RPBE//rev-vdW-DF2 gives the elementary step SiHI2* → SiI2* + H* at the Si/Ti-terminated (0001) surface of Ti5Si3 (remark: not checked against measurements; the program warned about an electronic state) a reaction energy E_rxn, non-interacting separate adsorbates of -0.86 eV.
r2SCAN meta-GGA gives the C-site vacancy in the interface region of SiO2 on a 4H-SiC(1-100) substrate (at a depth of 5.6 Å in the 4H-SiC from interface 1, site bound to 4 Si) (remark: one site in one model; the same calculation in HSE06 missed its lab check) an E(-1/-2) − E_V in terms of the 4H-SiC valence band edge of 2.37 eV.
r²SCAN+rVV10 gives a neutral S atom on N's site in clean (2×2)-reconstructed GaN(0001) with gallium adatoms (surface cell area 1.05 nm²) (remark: the polar slab has an unscreened field) a mean S–host bond distance with S in the 2nd atomic layer of 2.33 Å, an average sulfur–host bond distance in the fourth atomic layer of 2.28 Å and a d_avg of the S–host bonds with S in atomic layer 6 of 2.25 Å.
LAK on r²SCAN+rVV10 geometries predicts that 2H-WSe2 (P63/mmc) doped on the Se site to Sb/(Sb + Se) = 6.25% (2.0×10²¹ cm⁻³) (layered crystal in bulk form, neutral dopant superlattice, r2SCAN+rVV10 cell parameters of the undoped host, SOC excluded) (remark: not checked against measurements; the sampled k-points may miss some valleys) has a Fermi energy measured down from the top of the valence band in the dopant-free host with as many holes and a uniform neutralizing background of 0.478 eV.